{"formula": "hydroxylated α-cristobalite SiO2(101) (single silanols, 4.9 OH/nm²)", "case": "band of the bend of OH bonded to Si (mixed with the motion of the slab's own bonds; the lower in wavenumber of 2 such; one mode per cell) at the reacting site after the step O-HfCl3* + N2H4 → O-HfCl2(NHNH2)* + HCl (earlier: HfCl4 binds at O-H and loses Cl as HCl), slab model with a cell area of 1.6 nm²", "xc": "GGA-PBEsol", "remark": "not checked against measurements; another conformer than in r2SCAN+rVV10; the product may have lower forms; less sure, as it couples to atoms that were held", "IR intensity per cell with the field normal to the surface [km/mol]": 89}